DFT results

Formula & System & Theory & Remark & ¹⁷O quadrupole coupling constant (C_Q) [MHz] \\
\hline
amorphous phase of InGaZnO4 (270 K/ps quench) & O atom (bonded to 2 In and 2 Zn at 1.93 to 2.22 Å), undefected host, quenched structure no. 4 & r²SCAN with semicore states & such values missed their lab check; a learned potential made the glass & 2.00 \\